Computed values

## CsMgBeCl5 (P1)
PET-MAD-S 1.6 (machine-learned potential) results
volume per atom: 28.6 Å³/atom

## MoCo2B2 (I4/mmm)
r²SCAN+rVV10 results
ΔH_f: -0.25 eV per atom

## Mg5SSe4 (Immm)
DFT (PBEsol) results
ΔH_f: -1.30 eV per atom

## Fr2TlIn3Cl6 (Amm2)
hybrid DFT (HSE06) results
remark: doubtful: the cells may differ in a second way, such as a distortion that only some of them made, so their differences needn't come from the stated change
calculated electronic band gap: 2.87 eV